Simulation summary

hydroxylated α-cristobalite SiO2(101) (single silanols, 4.9 OH/nm²), C atom (in C8H21HfO4; bonded to 3 H and C; C-C 1.51 Å; one of 2 alike) of reacted Hf(OEt)4 (turned into C8H21HfO4 (with H from the slab, on O)), surface concentration Γ = 0.61 nm⁻² by PBEsol ΔSCF on r2SCAN+rVV10 geometries (remark: not checked against measurements; other products may be lower) => core-level C 1s binding-energy shift (relative to C bonded to 3 H and C in gaseous Hf(OEt)4) -0.02 eV